DFT results

compound & symmetry & functional & result \\
\hline
Cs₂Tl₃I₇ & P4/mmm, no. 123 & HSE06 & calculated energy band gap 1.0 eV \\
Ba2ZnO2Br2 & C2/m & r2SCAN & net magnetization 0.0 μB per atom \\
CsPaCl₆ & P3̄1c, no. 163 & r²SCAN+rVV10 & calculated energy band gap 2.9 eV \\
BaHgGa & P6₃/mmc, no. 194 & r²SCAN+rVV10 & net magnetization 0.2 μB per atom \\